## C7H7NO2S4 [P2_1/c], pressurized to 1 GPa
HSE06+D3 results
longest S bond length in the first coordination shell: 1.747 angstrom
volumetric strain: -5.807 %

## TiNb3S4Se4 [P3m1]
rVV10 results
V/N: 22 Å^3/atom

## Fe2InSi [P4/mmm], non-spin-polarized
PBEsol results
a-axis length: 2.829 angstrom
unit cell dimension c: 6.244 angstrom
calculated density: 8.460 g/cm³
nearest-neighbor distance averaged over all atoms: 2.460 angstrom

## Pb3HgSe4 [P1]
AM05 results
calculated lowest direct bandgap: 0.644 eV

## Hf3TiCu6 [Amm2]
LDA results
net magnetization: 0.0 μB/atom

## Y2CoMnO6 [R-3]
HSE06 results
remark: doubtful: it includes the strain energy of another functional's geometry
formation energy: -2.6 eV/atom

## Ag2PbSiO4 [I-4], at 12 GPa
PBEsol results
calculated VBM–CBM gap: 1.2 eV

## In6WO12 [R-3], +0.75% isotropic strain within the (11-20) plane
PBEsol results
strain energy: 0.923 meV atom⁻¹
mean in-plane stress σ_∥ (positive = tensile): 1.829 GPa

## FeIr4In3 [P4/mmm]
HSE06 results
V/N: 16 Å^3/atom

## Sb5Se2 [I4/mmm]
r²SCAN+D3(BJ) results
remark: doubtful
average DOS within approximately ±0.2 eV of the Fermi level: 0.470 states/eV per atom

## W2MoSe4Te2 [P3m1]
HSE06+D3(BJ) results
calculated lowest direct bandgap: 1.304 eV

## Co7Sn [Fm-3m]
PET-OMat-S (machine-learned potential) results
V/N: 12 Å^3/atom

## AuCu8 [I4/mmm]
r2SCAN results
formation energy: 0.0 eV/atom

## C16H16N2S4 [P-1]
HISS results
remark: doubtful
directional harmonic mean hole mass ⟨1/m_h*⟩⁻¹: 3.162 m₀

## CrPb4S2Te3 [I4mm]
r2SCAN results
remark: doubtful: it includes the strain energy of another functional's geometry
formation energy: -0.4 eV/atom

## Ni8B3C [P422], +2.4% biaxial (110) strain at constant perpendicular cell length
r2SCAN results
average DOS within approximately ±0.4 eV of the Fermi level: 0.623 states/eV per atom
strain energy: 17.30 meV atom⁻¹
mean in-plane stress σ_∥ (positive = tensile): 12.71 GPa

## Ir5CuAl4 [P4/mmm]
PBEsol results
average DOS within approximately ±0.2 eV of the Fermi level: 0.282 states/eV per atom

## Mn2PbAl [P4/mmm], on the lattice of Mn2GaAl
HSE03 results
calculated VBM–CBM gap: 0.0 eV

## Co2CuSn4 [C2/m]
PBEsol results
calculated VBM–CBM gap: 0.0 eV

## CeIrAl4Ga2 [P4/mmm], +4.5% shear deformation between [110] and [001]
SevenNet-l3i5 (machine-learned potential) results
strain energy: 3.259 meV atom⁻¹
shear component of the stress tensor: 1.236 GPa

## HfZr3O8 [P422]
r²SCAN+SOC results
calculated lowest direct bandgap: 4.437 eV

## Ge3SnSe2Te2 [P4mm], under uniaxial strain of -1.6% in the [110] direction
PBEsol results
V/N: 25 Å^3/atom

## face-centered cubic Kr
r²SCAN+D3(BJ) results
calculated density: 3.004 g/cm³
nearest-neighbor distance averaged over all atoms: 4.031 angstrom
a-axis length: 5.701 angstrom
Kr-site bond length averaged over the 12 nearest neighbours: 4.031 angstrom
experimental value: density 3.09 g/cm³ (solid, solid, cryogenic), a = 5.6 Å (fcc, 20 K)

## Li2HgSiSe4 [C2]
PBEsol results
energy difference ΔE with respect to the I-42m ordered configuration: -1.049 meV atom⁻¹

## LaCdPSe [R-3m], constrained to the LaCdPS lattice
SevenNet-0 (machine-learned potential) results
shear modulus (VRH average): 20.53 GPa
VRH Young's modulus: 56.30 GPa
stiffness matrix element C11: 106.4 GPa
stiffness matrix element C12: 71.19 GPa
stiffness matrix element C13: 60.35 GPa
stiffness matrix element C33: 76.81 GPa

## hexagonal WO3 [P6/mmm], +2% isotropic strain within the (11-20) plane
PBEsol results
conduction-band effective mass: 0.25 m₀
experimental value: unstrained WO3 (P21/c): electron mass 0.9 m_e (298 K, approximate value)

## Y3PSb2 [P-3m1]
AM05 results
average DOS within approximately ±0.2 eV of the Fermi level: 0.188 states/eV per atom

## K3MoSe4 [I-43m]
PBEsol results
net magnetization: 0.1 μB/atom

## In2Ga4AlP7 [R3m]
PBEsol results
formation energy: -0.3 eV/atom

## K2NiF4-type Ca2GeO4, -1.5% isotropic strain within the (001) plane
LDA results
calculated VBM–CBM gap: 3.6 eV

## YScAu2Pb2 [P3m1]
rev-vdW-DF2 results
remark: doubtful: the average over energy may be far from the value at the Fermi level itself, and can even change the other way
average DOS within approximately ±0.2 eV of the Fermi level: 0.242 states/eV per atom

## MgMnCu2N [P4/mmm]
TM results
average DOS within approximately ±0.4 eV of the Fermi level: 0.337 states/eV per atom
maximum spin magnetic moment on a single atom: 2.609 Bohr magnetons